DFT results

BiScSnO6 in P42nm
functional: r2SCAN+rVV10
mean atomic volume: 12.6 Å³ per atom